1. Ag5 Cu2 (I4/mmm, #139): DFT (PBEsol) frequency of the lowest Γ-point optical mode (negative values denote imaginary frequencies) 56.97 cm^-1
2. Ag1 Cu1 Mg4 (I422, #97), (100) surface, 16.2 Å thin film: EAM (force field) surface energy per unit area 0.57 J/m²
3. CaCuSb (P63/mmc), (11-20) surface, 4.4 Å film: DFT (r2SCAN) electron affinity (EA) 2.95 eV
4. Ta3As (I-4): PET-MAD-S 1.6 (machine-learned potential) stiffness matrix element C44 70.80 GPa, Hill-averaged Poisson ratio 0.321, longitudinal wave velocity of the polycrystalline aggregate 4.419 km s⁻¹, transverse acoustic velocity vT in polycrystalline form 2.268 km s⁻¹, Debye characteristic temperature from elastic data 293.7 K
5. Ag2 As2 Ba1 Ca1 (P3̄m1, #164), Au replacing Ag, 1 out of 8: hybrid DFT (HSE06) (remark: doubtful: it includes the strain energy of another functional's geometry) energy of substitution -0.29 eV
6. Na2 S4 Sn1 Zn1 (I4̄2m, #121): DFT (PBEsol) density 3.037 g/cm³, mean nearest-neighbor separation 2.445 Å, a 5.438 Å, lattice parameter c 13.25 Å, average nearest-neighbor distance around Na (CN = 4) 2.712 Å
7. Au6 Cu1 In1 Sn8 (P3̄m1, #164), Al replacing Sn (site 2 of 4), 1 out of 24: DFT (PBEsol) (remark: doubtful) electronic density of states near the Fermi level (within about 0.4 eV) 0.354 states/eV per atom
8. Al2 In3 P5 (C2, #5): DFT (PBEsol) compression modulus 75 GPa